Crystal; Case; Method; Result
second transition state in the aqueous cleavage of the Si-Cl bond of SiCl3-Cl by HF; "3 further explicit waters, etchant at 1 mol/L, associative path; at this point: Si-Cl breaks"; ωB97M-V/SMD//B3LYP-D4; "Wiberg bond order between the central Si and the leaving Cl 0.28; central Si atomic charge (IAO) 1.36 e; net atomic charge of the leaving Cl from IAO population analysis -0.64 e"
first transition state in the aqueous cleavage of the Si-Cl bond of SiCl3-Cl by F⁻; "3 further explicit waters, etchant at 1 mol/L, associative path; at this point: Si-F forms"; ωB97M-V/SMD//B3LYP-D4; "Wiberg bond order between the central Si and the leaving Cl 0.81; central Si atomic charge (IAO) 1.19 e; net atomic charge of the leaving Cl from IAO population analysis -0.36 e; Wiberg bond index (WBI) for the incipient Si–F bond 0.10"
the second transition state in the aqueous cleavage of the Si-Cl bond of SiCl(OH)2-Cl by water (helped by HF); "3 further explicit waters, etchant at 1 mol/L, associative path; at this point: Si-Cl breaks and 3 H transfers"; ωB97M-V/SMD//B3LYP-D4; "Wiberg bond order between the central Si and the leaving Cl 0.29; central Si atomic charge (IAO) 1.70 e; net atomic charge of the leaving Cl from IAO population analysis -0.73 e"
first transition state in the aqueous cleavage of the Si-Cl bond of Si(SiH3)3-Cl (a cluster model of silicon after a halogen's etch) by HF; "3 further explicit waters, etchant at 1 mol/L, associative path; at this point: Si-F forms"; ωB97M-V/SMD//B3LYP-D4; "Wiberg bond order between the central Si and the leaving Cl 0.70; central Si atomic charge (IAO) 0.27 e; net atomic charge of the leaving Cl from IAO population analysis -0.46 e; Wiberg bond index (WBI) for the incipient Si–F bond 0.11"
second transition state in the aqueous cleavage of the Si-Cl bond of Si(SiH3)3-Cl (a cluster model of silicon after a halogen's etch) by HO2⁻ (keeping its O-O bond); "3 further explicit waters, etchant at 1 mol/L, associative path; at this point: Si-Cl breaks and H transfer"; ωB97M-V/SMD//B3LYP-D4; "Wiberg bond order between the central Si and the leaving Cl 0.17; central Si atomic charge (IAO) 0.43 e; net atomic charge of the leaving Cl from IAO population analysis -0.75 e"
intermediate in the aqueous cleavage of the Si-Cl bond of SiH3-Cl by HF2⁻; "3 further explicit waters, etchant at 1 mol/L, associative path; at this point: adduct"; ωB97M-V/SMD//B3LYP-D4; "Wiberg bond order between the central Si and the leaving Cl 0.30; central Si atomic charge (IAO) 0.98 e; net atomic charge of the leaving Cl from IAO population analysis -0.72 e; Wiberg bond order of the new Si–F bond 0.49"
second transition state in the aqueous cleavage of the Si-Cl bond of SiCl2(OH)-Cl by water; "3 further explicit waters, in pure water, associative path; at this point: H transfer"; ωB97M-V/SMD//B3LYP-D4; "Wiberg bond order between the central Si and the leaving Cl 0.56; central Si atomic charge (IAO) 1.49 e; net atomic charge of the leaving Cl from IAO population analysis -0.55 e"
second transition state in the aqueous cleavage of the Si-Cl bond of SiCl2(OH)-Cl by HF; "3 further explicit waters, etchant at 1 mol/L, associative path; at this point: Si-Cl breaks"; ωB97M-V/SMD//B3LYP-D4; "Wiberg bond order between the central Si and the leaving Cl 0.34; central Si atomic charge (IAO) 1.54 e; net atomic charge of the leaving Cl from IAO population analysis -0.64 e"